First-principles data

compound	system	method	remark	⁷¹Ga quadrupolar coupling constant C_Q [MHz]	electric field gradient asymmetry parameter
reduced-density amorphous InGaZnO4 (ρ = 5.24 g cm⁻³)	Ga atom (bonded to 4 O at 1.80 to 1.91 Å), sample 6, generated by quenching, no defect introduced	DFT (r2SCAN)	such values missed their lab check; a learned potential made the glass	-19.2	0.78